Simulation summary

We ran GGA-PBEsol on Mn_Cu in RhCuAl4 intermetallic [I422] (substituted fraction x = 1/4) and found that its DOS within ~0.4 eV of EF is 0.438 states/eV per atom, its degree of spin polarisation around EF is -2.66 % and its max. atomic spin moment ms is 1.747 μ_B.

We ran HSE on Pb2STe [R-3m] and found that its calculated minimum direct band gap is 0.927 eV.

We ran GGA-PBE on neutral H_i in BaSb2O6 [P-31m] (relative to the pure elements, supercell of 27 atoms) (remark: doubtful: it includes the strain energy of another functional's geometry) and found that its defect formation energy is 1.3 eV.

We ran PET-OMat-S (machine-learned potential) on Sb_Si in ordered Sn0.875Si0.125 [P-43m] (substituted fraction x = 1/4) and found that its ΔE_sub is -0.3 eV.